Compound  Symmetry  Case  Method  Result
cubic spinel ZnGa2O4  -  (1 0 0) face  r2SCAN+U  surface energy 1.38 J/m²
Na2ZnBr4  Pnma  -  G0W0 with spin-orbit coupling  theoretical band gap 6.51 eV
MgTa2N4  Cmcm  interstitial B  r²SCAN  volume that one added B atom takes up -0.4 Å³; change of the cell's net moment with one B atom added 0.00 μB
HoPtAs  P63/mmc  -  r²SCAN  formation energy -1.38 eV per atom
Ca2ZrTiGe2O10  P-1  -  the study of doping limits (r2SCAN, against HSE06's band edges)  n-type doping limit below the conduction-band bottom 0.68 eV; p-type doping limit above the valence-band top 1.68 eV
NiIr2F9  P321  -  r²SCAN  share of the equilibrium shape on {0001} 1.2 %
La4MgSi3O13  P63  -  r²SCAN  formation energy -3.49 eV per atom
Ag2CdSiS4  I-42m  -  r²SCAN  density 4.51 g/cm³; energy above competing phases 14 meV/atom; cohesive energy 3.47 eV/atom